{"compound": "NiAs-type lanthanum monoiodide", "method": "r²SCAN", "ab-plane electron-phonon resistivity at 300 K [μΩ-cm]": 27.41, "e-ph resistivity at 300 K (I ∥ c) [μΩ-cm]": 140.3, "λe-ph": 0.228, "electronic mean free path at T = 300 K [nm]": 10.09}
{"compound": "Al", "space_group": "Fm-3m", "system": "+1.5% biaxial strain in the (001) plane", "method": "r²SCAN", "remark": "doubtful: the k-mesh, or the interpolation on it, may be too coarse", "ab-plane electron-phonon resistivity at 300 K [μΩ-cm]": 2.300, "e-ph resistivity at 300 K (I ∥ c) [μΩ-cm]": 2.323, "λe-ph": 0.405, "electronic mean free path at T = 300 K [nm]": 24.90, "lab value": "unstrained Al (Fm-3m): resistivity = 2.8 μΩ cm (293 K), resistivity = 2.655 μΩ cm (293 K, 99.996% purity), electron–phonon coupling constant = 0.39 (crystalline state)"}